Calculated properties

dimethylamine adsorbed on clean GaP(110), associative (non-dissociative) adsorption at 0.80 nm⁻² by r2SCAN+rVV10 (remark: this method missed its lab check) -> adsorption energy (negative if bound) -1.62 eV
transfer of H from adsorbed Mo(N(CH3)2)4 to the surface, giving Mo(CH3NCH2)(N(CH3)2)3* and H*, on Mo(321) carrying 10.8 NH per nm², in-plane cell area 1.67 nm² by harmonic transition-state theory on r2SCAN+rVV10//rev-vdW-DF2 (remark: the same calculation in rev-vdW-DF2 missed its lab check on clean surfaces' barriers; may be too fast, as any rise to the separated fragments isn't counted) -> log10 of the forward rate constant in s⁻¹ (200 °C) 4.1, log10 of the forward rate constant in s⁻¹ (300 °C) 5.4, log10 of the forward rate constant in s⁻¹ (400 °C) 6.4, log10 of the reaction probability per collision from the gas (300 °C, if the layer doesn't block it) -5.2
hexagonal TiSi2 (P6222, hexagonal), C40-type, [10-10] tensile loading, transverse and shear stresses relaxed by RPBE (remark: the same calculation in r2SCAN missed its lab check) -> ideal tensile strength (first peak of the true stress) 21.0 GPa
hydroxylated hexagonal La2O3(0001), with 10.0 OH per nm², band of the symmetric La-O stretch of OH bonded to Hf and two La (mixed with the antisymmetric La-O stretch of O bonded to Hf and three La; skeletal bend at Hf bonded to two Cl and four O; one mode per cell) at the reacting site after the step O-HfCl3* + H2O → O-HfCl2(OH)* + HCl (earlier: HfCl4 binds at O-H and loses Cl as HCl), 1.2 nm² cell by rev-vdW-DF2 (remark: one of several forms of this termination; the product may have lower forms) -> mean length of the stretching bonds 2.520 Å
IrAl(110)/SiO2(0001) coincidence interface (α-quartz, O-terminated), S on Al site, interfacial solute density of one atom per 1.27 nm², 10:6 surface cells in coincidence at 0°, SiO2 side strained by 1.4% and -0.6% by DFT (r2SCAN) (remark: this method missed its lab check; an idealized interface, with no sites tried inside the SiO2; the partner has distorted; the host has moments that may be an artifact; the conductor would break within itself first; the fracture surfaces are metastable; the bare oxygen-rich face may have a lower form) -> Rice-Wang change in the work of separation per solute atom (negative if embrittling) (solute on the IrAl fracture surface) -3.05 eV, change in the work of separation per area (solute on the IrAl fracture surface) -0.39 J/m²
bare α-Al2O3(1-102), ordered monolayer of the amine C8H19N (R-NH2 → RNH2*, R = octyl) by optB88-vdW on rev-vdW-DF2 geometries (remark: not checked against measurements; a small difference, which magnifies errors) -> reaction energy per added molecule (on going from 2.74 to 4.11 per nm², negative if favourable) -2.8 eV
Ag-for-Si substitution at the (011) twin boundary of MnP-structure NiSi, 1.51 solute atoms/nm² by DFT (r2SCAN) (remark: the solute's site lies off the boundary plane) -> shortest Ag-Ni distance 2.48 Å, shortest Ag-Si distance 2.64 Å, Bader charge of the Ag solute -0.07 e, expansion normal to the boundary, relative to the clean one 0.04 Å
hexagonal Re (P63/mmc, hexagonal), substitutional cadmium by RPBE on r2SCAN geometries (remark: not checked against measurements) -> solution energy (against bulk Cd) 2.18 eV
aminated monoclinic HfO2(001), with 3.8 bridging NH2 and 3.8 bridging OH per nm², surface Hf atom (bonded to 5 O and N, and to O of the adsorbate; 1.2 Å below the adsorbate-free surface's top heavy atom) beside reacted H2O (split into OH (on Hf) and H (on N)), coverage 0.95 per nm² by HSE06 ΔSCF on r2SCAN+rVV10 geometries (remark: its lab check passed, but had no case like this; the surface is metastable, as it has a lower form; its calibration, in a metal, may not carry over; other products may be lower; less sure for a transition metal in a compound) -> core-level Hf 4f7/2 binding energy (from the vacuum level of the adsorbate-free surface, calibrated to one measured line) 20.74 eV
(0001) surface of β-Si3N4 bearing 6.0 NH2 and 6.0 NH per square nanometer, band of the skeletal bend at C bonded to three C and N (mixed with the skeletal bend at Mo bonded to four N; rock of CH3 bonded to C; one mode per cell) at the reacting site after the step N-H* + Mo(NtBu)2(NMe2)2 → N-Mo(NtBu)2(NMe2)* + HNMe2, in-plane cell area of 1.5 nm² by r2SCAN+rVV10 (remark: not checked against measurements; the product may have lower forms) -> infrared intensity (per cell, field normal to the surface) 0.6 km/mol
a shorted capacitor of wurtzite Al0.67Sc0.33N (0001) between Ti-ended TiN(111) electrodes, 8 cation planes thick, ordered alloy with zigzag chains of the rarer cation, rock-salt TiN strained to fit the film, abrupt single-domain model, with Ta in place of the metal of the electrode's first plane at its top interface, polarized away from the top interface by r2SCAN+rVV10 (remark: not checked against measurements; the electrode is strained by up to 5.6%; an electrode reconstructed) -> out-of-plane zero-field polarization of the structure in the film's middle (counted from the layered hexagonal structure) 112.2 μC/cm², electric displacement field in the film's middle 115.1 μC/cm², out-of-plane strain in the film's middle (relative to the bulk at the same in-plane lattice) 0.8 %
the aqueous equilibrium [Ga(H2O)6]³⁺ + C5H8NO2⁻ ⇌ [Ga(C5H8NO2)(H2O)4]²⁺ + 2 H2O, ligand, in any protonation state: L-prolinate by r2SCAN-D4/SMD//B3LYP-D4 with 12 explicit outer waters (remark: the same calculation in ωB97M-V/SMD missed its lab check; the method's mean absolute error on like measurements is 2.9 log units) -> log10 of the binding constant at 25 °C 10.8
cubic CoSi2 (Fm-3m, cubic), Ir impurity, chemical potentials bounded by the elemental phases or spontaneous vacancy formation, competing compounds not considered by DFT (r2SCAN) (remark: this method missed its lab check; this route is in doubt) -> equilibrium activation energy of diffusion by Co vacancies, from its most stable site (Co-rich) 5.12 eV, equilibrium activation energy of diffusion by Si vacancies, from its most stable site (Co-rich) 4.50 eV, equilibrium activation energy of diffusion by Co vacancies, from its most stable site (Si-rich) 3.26 eV, equilibrium activation energy of diffusion by Si vacancies, from its most stable site (Si-rich) 6.34 eV
In at a Cu site of the [001] Σ5 (310) symmetric tilt grain boundary in θ-CuAl2, substituting for Cu on the boundary plane, one solute atom per 0.91 nm² by DFT (r2SCAN) (remark: not checked against measurements) -> segregation energy from a substitutional site in bulk CuAl2 (negative if bound) -0.19 eV
amorphous In2O3, H atom (neighbours In at 1.91 Å (which has 5 O), In at 1.91 Å (3 O); nearest O at 2.46 and 2.51 Å) at an O vacancy holding two H (charge 0; as two H on metals; the missing O was bonded to 4 In; nearest metals In at 2.1 Å, In at 2.2 Å, In at 2.4 Å, In at 2.9 Å and In at 3.9 Å) by LAK on r2SCAN geometries (remark: such values missed their lab check, which had only other elements; a learned potential made the glass) -> quadrupole coupling C_Q of ²H 0.041 MHz, field-gradient asymmetry η 0.60
a-In–Ga–Zn–O with cation ratio In:Ga:Zn = 2:3:1, In atom (bonded to 5 O; 3.27 Å from the defect) at an O vacancy holding two H (charge +2; as one H on metal and a hydroxyl; the missing O was bonded to 2 In and 1 Ga; nearest metals Ga at 1.8 Å, In at 2.1 Å, In at 2.5 Å, Ga at 2.9 Å and Zn at 3.1 Å) by LAK on r2SCAN geometries (remark: such values missed their lab check, which had only other elements; a learned potential made the glass) -> quadrupole coupling C_Q of ¹¹⁵In 279 MHz
amorphous In-Ga-Zn oxide (In:Ga:Zn = 1:4:1), O atom (bonded to 1 In and 2 Ga; 2.55 Å from the defect) at an O vacancy holding one H (charge -1; as H on metal; the missing O was bonded to 3 Ga; nearest metals Ga at 1.6 Å, Ga at 1.7 Å, Ga at 2.1 Å, Ga at 3.4 Å and Ga at 3.5 Å) by DFT (r2SCAN) (remark: such values missed their lab check; a learned potential made the glass; metals trap two of the electrons, and in HSE06 such forms are almost never as stable as charge +1) -> quadrupole coupling C_Q of ¹⁷O 3.68 MHz, field-gradient asymmetry η 0.84
CH3Br* → CH3* + Br* on the Mo/Si-terminated (110) surface of tetragonal MoSi2 by optB88-vdW//rev-vdW-DF2 (remark: not checked against measurements) -> reaction energy (each species adsorbed separately) -1.15 eV
an O dangling bond (backed by one Si) with F in place of the O near the interface of SiO2 on Si0.75Ge0.25(001) strained to Si, 5.4 Å into the amorphous SiO2 from interface 1 by DFT (r2SCAN) (remark: one site in one model; shallow levels aren't counted) -> stable charge across the gap of Si0.75Ge0.25 0.00 e
TiO2 (anatase, 16 f.u.) with Ti partially replaced by 2 Sc and 1 W, fully optimized lattice, most stable atomic arrangement found by HSE06 on r2SCAN+rVV10 geometries (remark: the same calculation in r2SCAN+rVV10 missed its lab check; the rutile cell can't hold a distortion that may lower it; these methods wrongly put other TiO2 phases below rutile) -> energy relative to the rutile phase -83.0 meV per formula unit
thermal ALD of ruthenium on (10-11)-oriented ruthenium by successive exposures to [Ru(η⁴-2,3-dimethylbutadiene)(CO)3], O3 and H2, doses: 10 Pa for 2 s then 100 Pa for 10 s then 100 Pa for 10 s, with 5 s purges, dmbd: 2,3-dimethylbutadiene by a mean-field microkinetic model on RPBE//rev-vdW-DF2 (worse than guessing on published processes) (remark: this model missed its lab check; the precursor already loosens a ligand as it lands; the model has no sink for the precursor's carbon, so any that stays limits growth; no sign that the precursor is stable; saturation is unsure, as dense layers rebuild the surface) -> highest temperature of the ALD window (scanned from 50 to 400 °C) 400 °C
second intermediate in the aqueous cleavage of the Si-O bond of Si(CH2CH2CF3)(OH)2-OSiH3 (a cluster model of a low-k film or a silane's monolayer) by HF, 3 further explicit waters, etchant at 1 mol/L, associative path; at this point: adduct by ωB97M-V/SMD//B3LYP-D4 -> Si-O Wiberg bond order (bond to the leaving group) 0.32, intrinsic atomic orbital charge on the central Si 1.84 e, intrinsic atomic orbital charge on the leaving O -0.85 e, Si-F Wiberg bond order (new bond) 0.52
initially bare Si(111), with adatoms and rest atoms (2×2), after adsorbing 19.5 F per nm², reaction 1/2 F2(g) → F(surface), 1.53 nm² cell by HSE06//r2SCAN+rVV10 (remark: r2SCAN+rVV10 missed its lab check on metals; a rebuilt layer, which a real surface needn't reach) -> mean reaction energy (from zero up to this coverage) -4.28 eV, mean reaction energy (from 15.6 per nm² up to this coverage) -3.99 eV
gaseous MoCl(CO)3, name: tricarbonylchloromolybdenum by binary-encounter-Bethe (BEB) theory on G0W0 levels//ωB97X-D3(BJ) (remark: not checked against measurements) -> total electron-impact ionization cross section at 10 eV 0.334 Å², total electron-impact ionization cross section at 12 eV 1.07 Å², total electron-impact ionization cross section at 15 eV 2.76 Å², total electron-impact ionization cross section at 20 eV 6.25 Å², total electron-impact ionization cross section at 30 eV 11.7 Å², total electron-impact ionization cross section at 50 eV 16.3 Å²